Computed values

At the ωB97X-D3(BJ) level, gaseous La(OH)(OEt)2⁺ (doublet, cation of: diethoxo(hydroxo)lanthanum) shows a shortest La-O distance (center to ligand) of 2.102 Å, a longest La-O distance (center to ligand) of 2.544 Å, a smallest O-La-O angle of 98 degrees and a largest O-La-O angle of 112 degrees.